Compound; Space group; Theory; Bulk modulus [GPa]
HgZn4STe4; R3m, #160; Stillinger-Weber (force field); 60
LaScCu2; P4/mmm, #123; PET-OMat-S (machine-learned potential); 66
ZrAgGa; F-43m, #216; PBEsol; 113
RbK4AgSb2; R-3m, #166; PBEsol; 16
Mg6S2Te3Se; Cm; PBEsol; 43
KZrF5; Immm, #71; SG4; 27
AlIn3S4; Pm-3m, #221; HSE06; 69
TiSi3C4; P3m1, #156; GFN1-xTB (tight binding); 189